With r2SCAN+rVV10, we obtain for a shorted capacitor of tetragonal (P4mm) BaTiO3 (001) between SrO-ended SrRuO3(001) electrodes (17 cation planes thick, ending in TiO2, cubic perovskite SrRuO3 strained to fit the film, abrupt single-domain model, with Al in place of all the outermost cations at its top interface, polarized toward the top interface, reached by spontaneous reversal from the opposite polarity) (remark: not checked against measurements) an out-of-plane zero-field polarization of the structure in the film's middle of 34.8 μC/cm², an out-of-plane strain in the film's middle (relative to the bulk at the same in-plane lattice) of 0.1 % and a mean out-of-plane polar cation-anion offset in the bulk of 0.14 Å.

With r2SCAN+rVV10, we obtain for a ferroelectric Pca2_1 Hf0.5Zr0.5O2(001) film sandwiched between W(110) electrodes under short-circuit conditions (8 cation planes thick, ordered alloy, at -1% biaxial strain, bcc W strained to fit the film, abrupt single-domain model, polarization counted from cubic fluorite) (remark: not checked against measurements) an out-of-plane zero-field polarization of the structure in the film's middle (counted from cubic fluorite) of 60.9 μC/cm², an electric displacement field in the film's middle of 61.5 μC/cm², an out-of-plane strain in the film's middle (relative to the bulk at the same in-plane lattice) of -0.2 % and a mean out-of-plane polar cation-anion offset in the bulk of 0.30 Å.